Q: What does SevenNet-0 (machine-learned potential) give for a (001) slab of Mg5Pd6Sn [#10] (d_slab = 6.6 Å) (remark: doubtful)?
A: The surface energy is 1.2 J/m².

Q: What does LDA give for HgCoS2 [#166]?
A: The DOS within ~0.4 eV of EF is 0.497 states/eV per atom.

Q: What does optB88-vdW give for a slab model of the (100) surface of Sc5SbSe5 (roughly 12 angstroms thick, using the ordered phase's crystallographic axes, outermost scandium atoms replaced by bismuth)?
A: The IP is 4.2 eV.

Q: What does PET-MAD-S 1.6 (machine-learned potential) give for Mg2GaGe [P21/m]?
A: The bulk modulus K is 56 GPa.